First-principles data

At the hybrid DFT (HSE06) level, ZnGa2STe2Se (P1, #1) (remark: doubtful: it includes the strain energy of another functional's geometry) shows an energy of mixing from ZnGa2SSe3 and ZnGa2STe3 in the P1 structure of 12.31 meV/atom.